Calculated properties

Crystal & Symmetry & Method & Result \\
\hline
Al1 Ca2 Pt3 & R3̄m & r²SCAN & unscreened plasma energy of free electrons 4.01 eV; least unscreened plasma energy over polarisations 3.95 eV; lowest plasmon 11.76 eV; plasmonic quality −ε1/ε2 at 633 nm 0.48; sunlight absorbed by an opaque piece 37 %; daylight through a 10 nm film 28 % \\
Mg2 Pt1 Si1 Sr1 & I4mm & r²SCAN & unscreened plasma energy of free electrons 4.53 eV; least unscreened plasma energy over polarisations 3.31 eV; lowest plasmon 11.41 eV; plasmonic quality −ε1/ε2 at 633 nm 0.11; sunlight absorbed by an opaque piece 44 %; daylight through a 10 nm film 27 % \\
B2 Rh2 Zn1 & I4/mmm & r²SCAN & unscreened plasma energy of free electrons 3.55 eV; least unscreened plasma energy over polarisations 2.03 eV; lowest plasmon 11.04 eV; sunlight absorbed by an opaque piece 51 %; daylight through a 10 nm film 28 %; width of hyperbolic range 0.02 eV \\
Al3 Pd1 Pt2 Zr3 & P6̄2m & r²SCAN & unscreened plasma energy of free electrons 3.08 eV; least unscreened plasma energy over polarisations 0.93 eV; lowest plasmon 16.16 eV; sunlight absorbed by an opaque piece 44 %; daylight through a 10 nm film 17 %; width of hyperbolic range 0.35 eV \\
Ba2TaNb4O9 & P4/mmm & r²SCAN & unscreened plasma energy of free electrons 3.05 eV; least unscreened plasma energy over polarisations 0.85 eV; lowest plasmon 13.49 eV; interband onset 0.69 eV; sunlight absorbed by an opaque piece 62 %; daylight through a 10 nm film 51 % \\
NbPdZn & Cmcm & r²SCAN & unscreened plasma energy of free electrons 5.54 eV; least unscreened plasma energy over polarisations 4.35 eV; lowest plasmon 13.82 eV; plasmonic quality −ε1/ε2 at 633 nm 0.65; sunlight absorbed by an opaque piece 34 %; daylight through a 10 nm film 25 % \\
Cu1 Hf1 In2 & P4/mmm & r²SCAN & unscreened plasma energy of free electrons 4.90 eV; least unscreened plasma energy over polarisations 4.81 eV; lowest plasmon 13.15 eV; sunlight absorbed by an opaque piece 46 %; daylight through a 10 nm film 19 %; width of hyperbolic range 0.00 eV \\
SrNiSb & P-6m2 & r2SCAN+rVV10 & unscreened plasma energy of free electrons 4.16 eV; least unscreened plasma energy over polarisations 1.90 eV; lowest plasmon 12.26 eV; interband onset 0.46 eV; sunlight absorbed by an opaque piece 52 %; daylight through a 10 nm film 51 % \\
Ag12Zn3In & P4/mmm & r²SCAN & unscreened plasma energy of free electrons 7.57 eV; least unscreened plasma energy over polarisations 7.04 eV; plasmonic quality −ε1/ε2 at 633 nm 2.4; sunlight absorbed by an opaque piece 14 %; daylight through a 10 nm film 38 %; width of hyperbolic range 0.00 eV \\
Ag2 Hf3 & I4/mmm & r²SCAN & unscreened plasma energy of free electrons 3.95 eV; least unscreened plasma energy over polarisations 3.01 eV; lowest plasmon 12.61 eV; sunlight absorbed by an opaque piece 44 %; daylight through a 10 nm film 21 %; width of hyperbolic range 0.00 eV \\
HoPt2Si2 & P4/nmm & r²SCAN & unscreened plasma energy of free electrons 5.11 eV; least unscreened plasma energy over polarisations 4.13 eV; lowest plasmon 18.80 eV; plasmonic quality −ε1/ε2 at 633 nm 0.21; sunlight absorbed by an opaque piece 44 %; daylight through a 10 nm film 40 % \\
Ba1 Ir4 Si4 & I4/m & r²SCAN & unscreened plasma energy of free electrons 3.11 eV; least unscreened plasma energy over polarisations 1.73 eV; lowest plasmon 14.17 eV; sunlight absorbed by an opaque piece 49 %; daylight through a 10 nm film 27 %; width of hyperbolic range 0.03 eV \\